According to r2SCAN, intermetallic BaPt2Zn3 in P6/mmm has a Zn quadrupolar coupling constant C_Q (absolute value) of 28.7 MHz and a highest pure quadrupole resonance frequency of zinc of 8.42 MHz.
According to r2SCAN, Sr2InSbO6 in C2/m has an In quadrupolar coupling constant C_Q (absolute value) of 19.7 MHz, a highest pure quadrupole resonance frequency of indium of 3.02 MHz, an EFG tensor eigenvalue V_zz for Sb of 0.74 ×10²¹ V/m², a quadrupole asymmetry parameter for antimony of 0.74, a Sb quadrupolar coupling constant C_Q (absolute value) of 9.72 MHz and a highest pure quadrupole resonance frequency of antimony of 2.68 MHz.
At the r2SCAN level, potassium rhenium fluoride (KReF6) in R-3m shows a Re quadrupolar coupling constant C_Q (absolute value) of 1517 MHz, a highest pure quadrupole resonance frequency of rhenium of 425 MHz, an EFG tensor eigenvalue V_zz for F of 10.0 ×10²¹ V/m² and a quadrupole asymmetry parameter for fluorine of 0.38.
At the r2SCAN level, Sc3Ni6Zn2 in Im-3m shows a Ni quadrupolar coupling constant C_Q (absolute value) of 15.1 MHz, a highest pure quadrupole resonance frequency of nickel of 8.22 MHz, an EFG tensor eigenvalue V_zz for Zn of 6.78 ×10²¹ V/m², a quadrupole asymmetry parameter for zinc of 0.00, a Zn quadrupolar coupling constant C_Q (absolute value) of 20.0 MHz and a highest pure quadrupole resonance frequency of zinc of 6.00 MHz.